When cubic zinc-blende Al0.75Sc0.25N with 4.17% of the cations substituted by Mg and 4.17% by Si (unstressed, disorder represented by a single Al32Sc12Si2Mg2N48 quasirandom cell) is calculated with DFT-PBEsol (remark: the same calculation in HSE06 missed its lab check), the calculated VBM–CBM gap (counting any defect levels) is 2.52 eV.

We ran r²SCAN with HSE06 band edges on a Zn dopant on a Dy site (Zn_{Dy}) in Dy2O3 [Ia-3] (8a site, 6-fold coordinated by O, average neighbour distance 2.28 Å, with elemental reservoirs) (remark: a lower state may be missing; the guest's 4f shell is frozen; not checked against measurements) and found that its energy of defect formation with the Fermi level at the gap centre is 6.84 eV and its q minimizing the formation energy E_f(q) at EF = Eg/2 above the VBM is -1 e.

When the reaction O-H* + BCl3 + NH3 → O-BCl2* + NH3·HCl (first ligand exchange) on α-cristobalite SiO2(101) with 4.9 single silanols per nm² (1.63 nm² cell) is calculated with HSE06-D3(BJ)//r²SCAN+rVV10 with a ωB97M-V cluster correction (remark: not checked against measurements), the co-adsorption energy of both molecules before reaction, negative if bound is -1.45 eV and the reaction energy ΔEr before product desorption, referenced to the separated reactants is -2.30 eV.

When SiGe (space group F-43m) doped with S to 1.5×10²¹ cm⁻³ (6.25% substitution of Si) (ordered alloy, periodic neutral dopants on -43m-symmetry sites, pristine r2SCAN cell, no SOC) is calculated with HSE06 on r²SCAN geometries (remark: not checked against measurements; another form is close in energy, and other methods may prefer it; its carriers are neither clearly free nor bound), the doping-induced valence band edge shift (aligned at the host cores) is -0.200 eV, the unfolded spectral weight of the valence band maximum is 91 % and the VBM weight on S is 3.1 %.

When the C-Sn pair (C_{O}–Sn_{Hf}) in monoclinic HfO2 (O site with 4 Hf ligands, mean bond length 2.20 Å, net spin moment 1 μB when the charge is -1 and 0 μB when it is -2) is calculated with r²SCAN + one-dimensional multiphonon theory with HSE06 coupling (remark: one charge is never the lowest (negative U); such values missed their lab check badly, and real capture can be far faster), the direct multiphonon electron capture cross-section at room temperature, charge state -1 is 9.4e-22 cm².

When the ligand transfer O* + TiF4 → O-TiF3* + F*, which hands F to a top Zr atom (originally bonded to 6 O) on clean m-ZrO2(-111) (1.33 nm² slab cell) is calculated with ωB97M-V//r²SCAN+rVV10 (remark: not checked against measurements; the ligand ends on another atom), the reaction energy from the separated reactants to the product, at the best site found is -3.19 eV.

When a surface Ga atom (bonded to 3 O, and to F of the adsorbate; 0.1 Å below the adsorbate-free surface's top heavy atom; one of 3 alike) beside reacted NF3 (split into NO (with O from the slab, with no bond to the surface) and 3 × F (on Ga)) on beta-Ga2O3 (010) (clean surface) (adsorbate coverage of 0.73 per nm²) is calculated with r²SCAN ΔSCF on r²SCAN+rVV10 geometries (remark: its lab check passed, but had no case like this; the surface is metastable, as it has a lower form; other products may be lower), the Ga 2p3/2 relative binding energy (substrate line set to zero) is 0.39 eV, the initial-state Ga 2p3/2 chemical shift referenced to the substrate signal is 0.19 eV and the screening component of the substrate-referenced gallium 2p3/2 binding-energy shift is 0.20 eV.

When an O atom (bonded to 4 In; 3.97 Å from the defect) at interstitial H (charge +1; as a hydroxyl; nearest metals In at 2.6 Å, In at 2.7 Å, In at 2.7 Å, In at 2.9 Å and In at 2.9 Å) in a-In2O3 is calculated with HSE06 on r²SCAN geometries (remark: such values missed their lab check; a learned potential made the glass), the ¹⁷O QCC (C_Q) is -1.24 MHz.

We ran r²SCAN on HSE06 geometries on the W-vacancy pair (W_{In}–V_{Zn}) in GaInO4Zn [P2/m] (row-type Ga/Zn arrangement, defect charge 0, spin state 1/2, In position with CN = 6 (O ligands, mean distance 2.19 Å), roughly C1-symmetric) (remark: sensitive to the k-mesh) and found that its spin population summed over all Ga atoms is 0.01 electrons, its spin population summed over all In atoms is 0.05 electrons, its spin population summed over all O atoms is 0.20 electrons, its spin population summed over all W atoms is 0.73 electrons and its spin population summed over all Zn atoms is 0.01 electrons.

When the loss of one H atom from adsorbed (CH3)2NNH2 to the Mo(110) surface, leaving CH3N(CH2)NH2* and H*, at a N(CH3)2 precoverage of 4.5 per nm² (slab cell with a surface area of 1.12 nm²) is calculated with rev-vdW-DF2 (remark: this method missed its lab check on clean surfaces' barriers; the layer rearranges into a higher form than its reference, and a lower one may exist; the barrier may be too high, as the path starts above the reactants' lowest state), the barrier height from the adsorbed reactant to the transition state is 0.86 eV.

When the band of the skeletal bend at Mo bonded to four N (mixed with the skeletal bend at N bonded to two C and Mo; 2 modes per cell) at the reacting site after the step N-H* + Mo(NtBu)2(NMe2)2 → N-Mo(NtBu)2(NMe2)* + HNMe2 on β-Si3N4(0001) with 6.0 NH2 and 6.0 NH per nm² (1.5 nm² cell) is calculated with r²SCAN+rVV10 (remark: the product may have lower forms; less sure, as it couples to atoms that were held), the portion of the band attributable to the stated motion is 29 %.

When the reaction Ru(EtCp)2 → Ru(EtCp)* + EtCp* (dissociative adsorption) on Ir(111), with a quarter layer of O in fcc hollows (2×2) (1.02 nm² cell) is calculated with r²SCAN+rVV10 (remark: this method missed its lab check on barriers; a higher saddle may lie on the way; a lower path may exist; the saddle covers only part of the step), the activation energy from the adsorbed state is 1.02 eV, the transition state energy with respect to the isolated reactants is -0.68 eV, the activation energy of the reverse reaction is 0.75 eV and the overall activation energy, largest rise from any state to a later one is 1.02 eV.

When the Cd-Si pair (Cd_{Ga}–Si_{Ga}) in wurtzite GaN [P63mc] (charge 0, atom: N with 1 Si at 1.73 Å, 2 Ga at 1.95 to 1.96 Å and 1 Cd at 2.23 Å, 1.7 Å from the defect) is calculated with HSE06 ΔSCF on r²SCAN geometries (remark: such values missed their lab check), the ΔEB(N 1s) relative to the perfect crystal is -0.07 eV.

We ran DD-r²SCAN on a Co dopant on a La site (Co_{La}) in hexagonal La2O3 [P-3m1] (total magnetic moment 3 μB for q = -1 and 2 μB for q = -2, metastable configuration at q = -1) (remark: it has rearranged away from the named sites; one vibration describes it poorly; such values missed their lab check) and found that its dimensionless Huang–Rhys coupling constant S for the defect relaxing in charge state -1 from its charge -2 geometry is 51, its ħΩ (charge -1, -1/-2 configuration coordinate) is 32 meV and its ħΩ (charge -2, -1/-2 configuration coordinate) is 16 meV.

We ran DD-r²SCAN on a F dopant on a S site (F_{S}) in 2H-MoS2 (total magnetization (μB): 0 for q = +1, 1 for q = 0) (remark: such values missed their lab check) and found that its vertical optical emission energy, conduction band to defect, charge +1 before capture is 0.51 eV, its vertical optical ionization energy, electron to the conduction band, initial charge state 0 is 1.19 eV, its Eem^vert (h⁺ capture, initial q = 0) is 0.18 eV and its vertical photoionization energy for hole emission from charge state +1 is 0.86 eV.

We ran DFT (LDA) on polar orthorhombic (Pca21) HfO2 with Gd on 6.25% of the cation sites and compensating vacancies on 1.56% of the O sites ((001) film at -2% biaxial strain, one quasi-random Hf30Gd2O63 cell, uniform polarization reversal with the polar and spacer layers swapping roles) (remark: the same calculation in r2SCAN+rVV10 missed its lab check; real films switch at far lower fields) and found that its Ec,int from the path's maximum slope, forward direction is 13.7 MV/cm and its Ec,int from the path's maximum slope, backward direction is 9.2 MV/cm.

We ran transition-state theory with Eckart tunneling on r²SCAN-D4//ωB97X-D3(BJ) on the gas-phase protolysis WO(OH)2Cl2 + H2O → WO(OH)3Cl + HCl (remark: the same calculation in ωB97M-V missed its lab check on rates) and found that its log₁₀[k∞(100 °C)/(cm³ molec⁻¹ s⁻¹)] is -13.2, its log₁₀[k∞(200 °C)/(cm³ molec⁻¹ s⁻¹)] is -13.3, its log₁₀[k∞(300 °C)/(cm³ molec⁻¹ s⁻¹)] is -13.4 and its log₁₀[k∞(400 °C)/(cm³ molec⁻¹ s⁻¹)] is -13.4.

When the band of the Ru-C stretch of C bonded to O, Ru and two W (mixed with the symmetric W-C stretch of C bonded to O, Ru and two W; the higher in wavenumber of 2 such; one mode per cell) at the reacting site after the step Ru(dmbd)(CO)3 → Ru(dmbd)(CO)2* + CO* (dmbd = 2,3-dimethylbutadiene) on bare W(110) (1.1 nm² cell) is calculated with DFT-PBEsol (remark: such values missed their lab check in r2SCAN+rVV10; the product may have lower forms), the harmonic vibrational frequency is 568 cm⁻¹.

We ran DFT-r2SCAN on an O atom (of a hydroxyl; neighbours Ga at 1.91 Å (which has 4 O), In at 2.28 Å (5 O), In at 2.61 Å (6 O); H at 0.970 Å; 0.97 Å from the defect) at interstitial H (charge -1; as a hydroxyl; nearest metals Ga at 2.4 Å, In at 2.7 Å, In at 2.7 Å, In at 2.9 Å and In at 3.1 Å) in amorphous In-Ga-Zn-O (In:Ga:Zn = 4:1:1) (remark: not checked against measurements; a learned potential made the glass; metals trap two of the electrons, and in HSE06 such forms are almost never as stable as charge +1; includes a lasting rearrangement of the glass; without the cell's charged background, about 0.2 eV higher per unit of positive charge; with the core hole its sign may differ) and found that its initial-state O 1s binding energy relative to the average for oxygen in the defect-free film is 1.82 eV and its O 1s binding energy shift without final-state effects, relative to the same atom in the absence of the defect is 1.33 eV.

When the band of the rock of CH3 bonded to Al (the higher in wavenumber of 2 such; one mode per cell) at the reacting site after the step AlMe2(OiPr) → AlMe(OiPr)* + Me* on clean Ru(0001) (1.0 nm² per periodic cell) is calculated with DFT-PBEsol (remark: such values missed their lab check in r2SCAN+rVV10; the product may have lower forms), the harmonic vibrational frequency is 642 cm⁻¹.

We ran DFT-HSE06 on Ru on Sn's site in rutile SnO2 [P42/mnm] (charge +1, spin 3/2, about D2h symmetry, nucleus: Ru with 6 O at 1.95 to 1.98 Å, part of the defect and with the most spin) (remark: transition-metal guests' couplings missed their lab check; the orbital term is left out, and may be large) and found that its ¹⁰¹Ru isotropic hyperfine constant is 66.9 MHz and its axial component b of the ¹⁰¹Ru hyperfine tensor (A∥ = A_iso + 2b) is -1.48 MHz.

We ran B3LYP-D4/C-PCM on the first transition state for cleavage of the Ga–O bond in the Ga2O3 cluster model Ga(OH)2(H2O)-OGa(OH)2(H2O) by HF2⁻ in aqueous solution (3 further explicit waters, etchant at 1 mol/L, a path on which the metal first binds the new group; at this point: Ga-F forms) and found that its internuclear distance of the scissile Ga–O bond to the leaving group is 1.925 angstrom, its imaginary-mode frequency νi (magnitude) is 75 cm⁻¹, its forming Ga–F bond distance is 2.522 angstrom and its angle of the bond being formed to the leaving-group bond is 71 deg.

When a vacant O site near the interface of orthorhombic-phase HfO2(100) on amorphous SiO2 (1.8 Å into the orthorhombic HfO2 from interface 1, at a site bonded to 3 Hf, Fermi level at the VBM of orthorhombic HfO2, against O2 molecules) is calculated with HISS (remark: one site in one model; the defect moves or rebonds away from this site; not checked against measurements), the E^f (q = +2) is -4.53 eV.

We ran HISS on a N dopant on an O site (N_{O}) in cubic O3Y2 (total magnetization (μB): 2 for q = +3, 1 for q = +2) (remark: it has rearranged away from the named sites; one charge is never the lowest (negative U); the host also self-traps holes; such barriers missed their lab check, and real ones can be far lower) and found that its classical hole-capture energy barrier from the crossing of the configuration-coordinate curves, initial charge +2 is 0.01 eV and its nonradiative hole capture barrier in the Marcus approximation, charge state +2 before capture is 0.01 eV.

We ran r²SCAN on HSE06 geometries on a Co dopant on a Ti site (Co_{Ti}) in rutile O2Ti [P42/mnm] (charge -2, spin 3/2, about D2h symmetry, nucleus: O with 2 Ti at 1.87 to 1.88 Å and 1 Co at 2.05 Å, 2.05 Å from the atom with the most spin, mean of 2 alike) (remark: in a test radical the isotropic part was over 25% off the all-electron value) and found that its ¹⁷O hyperfine coupling (Axx + Ayy + Azz)/3 is -14.1 MHz and its electron–nuclear dipolar coupling constant T for ¹⁷O (A∥ = A_iso + 2T) is -1.33 MHz.

We ran DFT-r2SCAN on the C-N pair (C_{Si}–N_{C}) in 4H-CSi [P63mc] (global-minimum configuration found for each charge state) (remark: not checked against measurements) and found that its lowest diagonal component of the elastic dipole tensor in its principal axes, for charge state +1 and a Fermi level at the valence band edge (positive if it swells the crystal) is -22.3 eV, its middle eigenvalue of the elastic dipole tensor, charge state +1, EF at the valence band maximum (positive for lattice expansion) is -16.0 eV and its P1 in the +1 charge state for EF = Ev (elastic dipole principal values ordered P1 ≥ P2 ≥ P3, positive for dilatation of the crystal) is 2.5 eV.

When an Os adatom on Au(111) is calculated with DFT-PBEsol (remark: the same calculation in r2SCAN+rVV10 missed its lab check on barriers), the ΔE_hop, easy direction is 0.113 eV and the Ea (exchange mechanism, adatom with surface atom) is 0.633 eV.

When the aqueous cleavage of the Si-Ge bond of Si(OH)3-GeH3 (a cluster model of SiGe) by F⁻ with NH4⁺ (3 further explicit waters, etchant at 1 mol/L, its parts already together, associative path) is calculated with ωB97M-V/SMD//B3LYP-D4 (remark: this method missed its lab check), the Eel(reactant complex) − Eel(separated reactants) is -57.8 kJ mol⁻¹, the ΔE_elec of TS1 (Si-F formation) vs. separated reactants is -32.7 kJ mol⁻¹, the first-intermediate (adduct) electronic energy relative to the free reactants is -51.9 kJ mol⁻¹, the electronic energy of TS2 (Si-Ge bond cleavage) relative to the separated reactants is -36.0 kJ mol⁻¹, the electronic energy of the second intermediate (bond cleaved, new group on the central atom) relative to the separated reactants is -58.3 kJ mol⁻¹ and the electronic energy of the third saddle point (H transfer) relative to the separated-reactant limit is -36.6 kJ mol⁻¹.

We ran DFT-HSE06 on a C dopant on a Hf site (C_{Hf}) in CdI2-type HfS2 and found that its closest carbon–sulfur distance, charge state +2 is 1.72 angstrom, its off-center distance of the C dopant, charge state +2 is 1.42 angstrom, its closest carbon–sulfur distance, charge state 0 is 1.72 angstrom, its off-center distance of the C dopant, charge state 0 is 1.26 angstrom, its closest carbon–sulfur distance, charge state -2 is 1.79 angstrom and its off-center distance of the C dopant, charge state -2 is 1.53 angstrom.

When a C atom (in CH3Al; bonded to 3 H and Al) of the adsorbed product of the step AlMe2* → AlMe* + Me* (earlier: AlMe3 monomer dissociates at its bond to Me) on clean (10-10) surface of wurtzite ZnO (adsorbate coverage of 0.75 per nm²) is calculated with r²SCAN on r²SCAN+rVV10 geometries (remark: the product may have lower forms), the atoms-in-molecules (AIM) charge on C in the ground state is -0.69 e, the QTAIM charge of C in the presence of the core hole, including the hole's charge is -1.34 e and the gain in QTAIM electron population of the adsorbate due to the core hole (exaggerates the charge transfer) is 0.17.

When Al in place of In close to the boundary between an amorphous Al2O3 film and the underlying bixbyite-structure In2O3(001) (at a depth of 6.6 Å from interface 1 in bixbyite In2O3) is calculated with HISS (remark: one site in one model; a metastable level in HSE06; involves a charge at which the stack's own anions bond to each other; the same calculation in HSE06 missed its lab check), the ε(+2/+1) relative to the valence band maximum of bixbyite In2O3 is 2.02 eV.

When the reaction MoH2Cp2* → MoHCp2* + H* on Si-terminated tetragonal MoSi2(112) precovered with 3.6 N(CH3)2 per nm² (slab cell with a surface area of 1.65 nm²) is calculated with harmonic transition-state theory on optB88-vdW//rev-vdW-DF2 (remark: the same calculation in rev-vdW-DF2 missed its lab check on clean surfaces' barriers; any barrier to entering the layer is left out; may be too fast, as any rise to the separated fragments isn't counted), the log10 of the reactive sticking coefficient at 300 °C, neglecting site blocking by the layer is -6.8.